DFT results

compound, symmetry, functional, heat of formation [eV atom⁻¹], expt.
HgHS, P21/c, r2SCAN+rVV10, 0.12, -
1T-hafnium disulphide, P-3m1, r2SCAN+rVV10, -1.82, -
Y2GaS, Cmcm, r2SCAN+rVV10, -1.56, -
Sc2Ba3O5Cl2, I4/mmm, HSE06+D3, -3.36, -
OsPt4, R-3m, optB86b-vdW, 0.04, -
NbNaSe2, P63/mmc, r2SCAN+rVV10, -1.20, -
BaSn3O4, R3m, r²SCAN, -1.70, -
Ti5N2, C2/c, r²SCAN, -1.22, -
Al4SiC4, Pnma, HSE06, -0.17, -
GaNaTe2, I4/mcm, r2SCAN+rVV10, -0.71, -
CaSn(AsO4)2, C2/c, r²SCAN, -1.87, -
CuCrF6, R-3, r²SCAN, -2.42, -
Ga3Pd2Pr, P6/mmm, r²SCAN, -0.79, -
otavite (cadmium carbonate), R-3c, r²SCAN, -1.51, formation enthalpy -750.6 kJ/mol
ordered Ba0.75Ca0.25, P63/mmc, r²SCAN, -0.04, -
MgGaF5, C2221, r2SCAN0, -3.39, -
OsLiF6, R-3, r²SCAN, -2.37, -
SnPd2BaAs, I4/mmm, r²SCAN, -0.82, -
BiYO3, R3c, rev-vdW-DF2, -2.52, -
Nb3P2, P4/m, r2SCAN+rVV10, -0.98, -
MgCa3H2, Cmcm, r²SCAN, -0.29, -
thallic oxide, R-3c, PBE0, -0.58, Tl2O3 (Ia-3): formation enthalpy -390.6 kJ/mol (298 K)
Ba3SbBO3, P63/mmc, r2SCAN+rVV10, -2.57, -
scheelite-type barium tungstate, I41/a, HSE06, -2.69, "formation enthalpy -402 kcal/mol, or -2.91 eV/atom (298 K)"